First-principles data

hexagonal close-packed rhenium was studied in DFT-r2SCAN, where its net spin moment equals 0.00 Bohr magnetons per atom. Within DFT-r2SCAN, cubic Li3Ir (space group Fm-3m) is found to have a net spin moment of 0.00 Bohr magnetons per atom. Within BEEF-vdW, hexagonal potassium auride (KAu) (space group P63/mmc) is found to have a net spin moment of 0.00 Bohr magnetons per atom. Within HSEsol, BaBeSi2Te6 (space group P1) is found to have a net spin moment of 0.00 Bohr magnetons per atom. Within r²SCAN+rVV10, LuAl3Se6 (space group P-31m) is found to have a net spin moment of 0.00 Bohr magnetons per atom. trigonal Pm2S (space group P-3m1) was studied in r²SCAN+rVV10 (remark: 4f moments left out), where its net spin moment equals 0.00 Bohr magnetons per atom. AgMnF3 (space group Pmn21) was studied in r²SCAN+U, where its net spin moment equals 0.00 Bohr magnetons per atom. Within DFT-HSE06, fergusonite yttrium tantalate (space group C2/c) is found to have a net spin moment of 0.00 Bohr magnetons per atom. Within DFT-r2SCAN, tetragonal Ce2Pt2In (space group P4/mbm) is found to have a net spin moment of 0.35 Bohr magnetons per atom. tetragonal NbCo2Si2 (space group I4/mmm) was studied in DFT-r2SCAN, where its net spin moment equals 0.00 Bohr magnetons per atom. Within DFT-r2SCAN, cubic Ru9Zn7Sb8 (space group Fm-3m) is found to have a net spin moment of 0.00 Bohr magnetons per atom. rhombohedral K3Au3Bi2 (space group R-3m) was studied in r²SCAN+rVV10, where its net spin moment equals 0.00 Bohr magnetons per atom. Within DFT-r2SCAN, orthorhombic HoAu (space group Cmcm) (remark: 4f moments left out) is found to have a net spin moment of 0.00 Bohr magnetons per atom. Within DFT-r2SCAN, tetragonal CsGdTe4 (space group P4/nbm) is found to have a net spin moment of 0.00 Bohr magnetons per atom. cubic TiRhCuIn (space group F-43m) was studied in DFT-r2SCAN, where its net spin moment equals 0.00 Bohr magnetons per atom. Within DFT-r2SCAN, monoclinic MnTcO4 (space group P2/c) is found to have a net spin moment of 0.00 Bohr magnetons per atom. hexagonal cesium nickel chloride (CsNiCl3) (space group P63/mmc) was studied in r²SCAN+rVV10, where its net spin moment equals 0.00 Bohr magnetons per atom. monoclinic boron carbide (B4C) (space group Cm) was studied in r²SCAN+rVV10, where its net spin moment equals 0.00 Bohr magnetons per atom. Within r²SCAN+U, rhombohedral K4Co2Ta2O11 (space group R-3m) is found to have a net spin moment of 0.00 Bohr magnetons per atom. orthorhombic strontium lutetium oxide (SrLu2O4) (space group Cmcm) was studied in DFT-r2SCAN, where its net spin moment equals 0.00 Bohr magnetons per atom. Within HSEsol, Rb2TiTeS2 (space group C2/m) is found to have a net spin moment of 0.00 Bohr magnetons per atom. Within DFT-r2SCAN, Th3Pd3Sn2Ge (space group P63mc) is found to have a net spin moment of 0.00 Bohr magnetons per atom. Within DFT-PBE, monoclinic selenium (Se) (space group C2/m) is found to have a net spin moment of 0.00 Bohr magnetons per atom. rhombohedral AgCuCl2 (space group R3m) was studied in r²SCAN+rVV10, where its net spin moment equals 0.00 Bohr magnetons per atom. Within DFT-r2SCAN, trigonal titanium orthosilicate (TiSiO4) (space group P3121) is found to have a net spin moment of 0.00 Bohr magnetons per atom. Eu3AsCl3 (space group Pm-3m) was studied in r²SCAN+rVV10, where its net spin moment equals 3.00 Bohr magnetons per atom. monoclinic Na4Fe5O10 (space group C2/m) was studied in r²SCAN+U (remark: the magnetic order is undecided), where its net spin moment equals 0.21 Bohr magnetons per atom. hexagonal Ce3MnBi5 (space group P63/mcm) was studied in DFT-PBE, where its net spin moment equals 0.70 Bohr magnetons per atom. Within DFT-PBE, orthorhombic VWB2 (space group Amm2) is found to have a net spin moment of 0.00 Bohr magnetons per atom. Within DFT-HSE06, orthorhombic Cs2HgPb (space group Cmcm) is found to have a net spin moment of 0.00 Bohr magnetons per atom. orthorhombic dinickel silicide (Ni2Si) (space group Pnma) was studied in DFT-PBE, where its net spin moment equals 0.00 Bohr magnetons per atom. Within DFT-r2SCAN, orthorhombic MoGaB (space group Cmmm) is found to have a net spin moment of 0.00 Bohr magnetons per atom.